Ni2Y3Si2(010) surface (Immm, orthorhombic), 6.1 Å film | r2SCAN | average distance from each atom to its closest neighbor: 2.524 Å | vertical distance between the film's topmost and bottommost nuclei: 4.116 Å | minimum distance between any two atoms: 2.253 Å
delafossite AgInO2 (R-3m), Re substituting for In, 1 in 7 | B1WC (remark: doubtful: the moment doesn't fit the electron count, so bands are partly filled on this k-mesh) | calculated largest eigenvalue gap in the neighborhood of the Fermi level: 0.552 eV | calculated energy of the lowest unoccupied state relative to the highest occupied state: 0.000 eV | M_tot per cell: 2.749 μB | maximum local spin moment: 2.424 μB; vs measured: undoped AgInO2 (α, delafossite, R-3m): band gap 1.92 eV
SnWS2Se2, Te-for-Se substitution (2-fold site) in a sheet, 25% Te | r2SCAN | z_max − z_min of the atomic positions: 3.383 Å | ⟨d_NN⟩ (dopant site, 2-fold coordination): 2.766 Å | relative change in area per atom: 2.534 %
ordered Si0.5Sn0.5 (P3m1, trigonal), neutral Si-site vacancy (site 1 of 4), 32-atom cell, Sn-rich | LDA | energy of formation: 1.80 eV
ReVWMoS8 (Cm, monoclinic) | r2SCAN+D3(BJ) | average volume per atom: 17.6 Å3/atom
V2Ta2SrO11 (Cm, monoclinic), Zr-for-Ta substitution (site 2 of 2), 1 in 4 | PBEsol | energy of substitution: 1.26 eV
Rh3TiZr2(001) surface (Immm, orthorhombic), 14.6 Å film | PBEsol | near-Fermi-level density of states (DOS, window half-width ≈ 0.2 eV): 0.577 states/eV per atom
In3GaTe4 (R-3m) | PBEsol | bulk modulus B_0: 49 GPa
Ru2LaMgGe2 (P4mm, tetragonal), Cu-for-Ru substitution, 1 in 8 | r2SCAN | a: 4.275 Å | unit-cell edge length c: 6.525 Å | ⟨d_NN⟩ (dopant site, 4-fold coordination): 2.491 Å | volume change per atom: -0.411 %
Cu2Sb-type manganese aluminum germanide(100) surface (P4/nmm, tetragonal), 7.7 Å film | PBEsol (remark: doubtful) | near-Fermi-level density of states (DOS, window half-width ≈ 0.2 eV): 0.644 states/eV per atom
Mn3Nb2Ta(110) surface (P4/mmm, tetragonal), 8.6 Å film | PBEsol | total magnetic moment per atom: 0.26 Bohr magnetons per atom
TmS (thulium monosulphide) (Fm-3m, cubic) | SOGGA | average volume per atom: 20.0 Å3/atom
SrBaSH2 (C2/m, monoclinic) | WC | average volume per atom: 22.6 Å3/atom
ilmenite-type zinc metagermanate, Si-for-Zn substitution, 1 in 8 | r2SCAN+SOC | energy of substitution: 2.71 eV
AlGa2Ni3(10-10) surface (P-3m1, trigonal), 10.5 Å film | LDA (remark: doubtful: it includes the strain energy of another functional's geometry) | surface formation energy: 1.94 J m-2
La2IrIn8 (P4/mmm), neutral In-on-La antisite, 33-atom cell | r2SCAN | near-Fermi-level density of states (DOS, window half-width ≈ 0.4 eV): 0.408 states/eV per atom